Relaxed structures from a DFT study of gaseous Si(OMe)3(dmae); name: (2-dimethylaminoethoxy)trimethoxysilane

They can include metastable forms and fragments. An ion may have rearranged or come apart. Learned potentials proposed many of the starting structures.

The neutral form of Si(OMe)3(dmae) (7 C, 19 H, 1 N, 4 O and 1 Si atoms, singlet), relaxed in ωB97X-D3(BJ):
32
pbc="F F F"
Si 0.058 -0.183 -1.227
C -2.094 1.378 -0.913
O -0.688 1.252 -1.018
H -2.489 0.742 -0.104
H -2.595 1.096 -1.855
H -2.332 2.431 -0.691
C 1.045 0.22 -3.676
O 0.229 -0.552 -2.814
H 0.998 -0.217 -4.686
H 0.693 1.265 -3.731
H 2.094 0.221 -3.337
C -0.652 -2.752 -0.955
O -0.862 -1.389 -0.63
H 0.313 -3.111 -0.556
H -1.46 -3.344 -0.499
H -0.661 -2.911 -2.046
O 1.584 -0.061 -0.661
C 2.013 0.676 0.47
C 1.457 0.091 1.76
N 0.008 0.21 1.807
C -0.432 1.53 2.217
C -0.627 -0.839 2.582
H 3.114 0.635 0.491
H 1.717 1.733 0.362
H 1.721 -0.978 1.784
H 1.949 0.571 2.634
H -0.139 1.771 3.263
H -1.528 1.597 2.143
H -0.011 2.298 1.552
H -0.343 -1.823 2.179
H -1.721 -0.749 2.495
H -0.36 -0.805 3.661

The cation of Si(OMe)3(dmae) (7 C, 19 H, 1 N, 4 O and 1 Si atoms, charge +1, doublet), relaxed in ωB97X-D3(BJ):
32
pbc="F F F"
Si -0.097 -0.381 -1.076
C -1.903 1.541 -1.488
O -0.747 1.088 -0.772
H -2.778 0.917 -1.246
H -1.728 1.507 -2.575
H -2.104 2.581 -1.193
C 1.21 -0.002 -3.406
O 0.215 -0.666 -2.631
H 1.232 -0.467 -4.401
H 0.971 1.069 -3.519
H 2.204 -0.106 -2.942
C -1.281 -2.831 -1.102
O -1.108 -1.527 -0.536
H -0.483 -3.507 -0.755
H -2.253 -3.218 -0.768
H -1.263 -2.785 -2.2
O 1.27 -0.404 -0.156
C 1.857 0.659 0.537
C 1.74 0.423 2.061
N 0.352 0.374 2.468
C -0.311 -0.896 2.618
C -0.433 1.585 2.444
H 2.936 0.702 0.313
H 1.406 1.627 0.268
H 2.217 -0.528 2.326
H 2.229 1.254 2.594
H -0.647 -1.227 1.61
H -1.19 -0.788 3.267
H 0.391 -1.641 3.012
H 0.206 2.454 2.648
H -1.25 1.516 3.174
H -0.86 1.679 1.425

The neutral form of Si(OMe)2(dmae) (6 C, 16 H, 1 N, 3 O and 1 Si atoms, doublet), relaxed in ωB97X-D3(BJ):
27
pbc="F F F"
Si -0.833 -0.171 0.318
C -3.235 0.858 0.988
O -2.243 -0.118 1.22
H -3.556 0.874 -0.071
H -2.874 1.868 1.253
H -4.114 0.623 1.609
C -0.251 -1.643 2.511
O 0.045 -1.298 1.169
H -0.283 -0.75 3.159
H -1.223 -2.154 2.59
H 0.54 -2.319 2.875
O -0.252 1.384 0.599
C 0.971 1.847 0.089
C 1.797 0.679 -0.446
N 0.888 -0.231 -1.149
C 1.461 -1.561 -1.354
C 0.403 0.328 -2.414
H 1.536 2.359 0.887
H 0.787 2.595 -0.704
H 2.62 1.028 -1.099
H 2.227 0.116 0.394
H 1.803 -1.96 -0.392
H 0.682 -2.23 -1.747
H 2.303 -1.527 -2.071
H -0.317 -0.371 -2.86
H 1.236 0.498 -3.12
H -0.119 1.277 -2.234

The cation of Si(OMe)2(dmae) (6 C, 16 H, 1 N, 3 O and 1 Si atoms, charge +1, singlet), relaxed in ωB97X-D3(BJ):
27
pbc="F F F"
Si -0.298 -0.004 0.702
C -2.906 0.7 0.232
O -1.858 -0.247 0.483
H -3.271 0.567 -0.797
H -2.549 1.731 0.373
H -3.726 0.498 0.934
C -0.153 -1.795 2.768
O 0.379 -1.123 1.614
H 0.051 -1.198 3.668
H -1.237 -1.95 2.658
H 0.351 -2.766 2.851
O 0.121 1.546 0.948
C 1.212 2.006 0.147
C 1.811 0.793 -0.576
N 0.674 -0.142 -0.886
C 1.161 -1.514 -1.207
C -0.155 0.379 -2.015
H 1.968 2.477 0.79
H 0.839 2.766 -0.557
H 2.346 1.056 -1.499
H 2.492 0.247 0.092
H 1.766 -1.886 -0.373
H 0.296 -2.173 -1.352
H 1.759 -1.477 -2.129
H -0.99 -0.311 -2.188
H 0.467 0.448 -2.918
H -0.552 1.37 -1.763

The anion of Si(OMe)2(dmae) (6 C, 16 H, 1 N, 3 O and 1 Si atoms, charge -1, singlet), relaxed in ωB97X-D3(BJ):
27
pbc="F F F"
Si 1.03 1.156 -1.2
C -0.345 1.379 -3.529
O -0.396 1.54 -2.145
H -0.565 0.334 -3.838
H 0.652 1.636 -3.948
H -1.095 2.033 -4.016
C 0.03 2.938 0.573
O 0.303 1.592 0.322
H -0.88 3.283 0.042
H 0.865 3.601 0.256
H -0.127 3.091 1.659
O 0.838 -0.548 -1.023
C -0.401 -1.136 -0.715
C -0.25 -2.273 0.298
N 0.116 -1.935 1.673
C -0.837 -1.044 2.316
C 1.481 -1.444 1.834
H -1.119 -0.385 -0.342
H -0.853 -1.572 -1.633
H -1.212 -2.821 0.343
H 0.508 -2.979 -0.083
H -0.812 -0.013 1.912
H -0.617 -0.996 3.397
H -1.858 -1.447 2.198
H 1.751 -1.486 2.905
H 2.173 -2.093 1.277
H 1.621 -0.411 1.471
